formula	symmetry	case	functional	remark	result
HfZr2TiO8	C2/m	-	GGA-PBE	-	hole effective mass m_h* harmonically averaged over directions 2.080 m_e
Sc₂MnO₃S	P6̄m2	-	PET-OMat-S (machine-learned potential)	doubtful: it relaxed to a cell whose proportions differ from the given one's by over 8%	elastic modulus C44 5.42 GPa; VRH Poisson's ratio 0.286
Sc₄SeTe₅	Cm	at 4 GPa	vdW-DF-cx	doubtful: the gap is so narrow that the bands may be crossed or inverted	calculated energy gap 0.12 eV
PtPd	Pm3̄m	-	DFT-LDA	-	D(E) averaged from about 0.2 eV below to about 0.2 eV above E_F 1.095 states/eV per atom; mean carrier speed at the Fermi energy 5.279 10⁵ m/s